At the r2SCAN on HSE06 geometries level, the nitrogen–aluminum complex (N$_{\mathrm{C}}$–Al$_{\mathrm{C}}$) in C [Fd-3m, No. 227] (charge -1, spin 1/2, about Cs symmetry, nucleus: C with 3 C at 1.49 to 1.50 Å, with the most spin) (remark: in a test radical the isotropic part was over 25% off the all-electron value) shows an isotropic ¹³C hyperfine coupling constant of 224 MHz and a dipolar part of the ¹³C hyperfine interaction, (A∥ − A$_{iso}$)/2 of 64.9 MHz. At the PBEsol on HSE06 geometries level, vanadium (V, which isn't a vacancy) on Si's site next to a vacancy of Si in 4H-SiC [P63mc] (4H polytype, charge -1, spin 1, on the hexagonal site of Si and the quasi-cubic site of Si, about Cs symmetry, nucleus: C with 3 Si at 1.84 Å, with the most spin) shows an isotropic ¹³C hyperfine coupling constant of 51.6 MHz, a dipolar part of the ¹³C hyperfine interaction, (A∥ − A$_{iso}$)/2 of 22.5 MHz and a net spin within the atom's Voronoi cell of 0.524 electrons.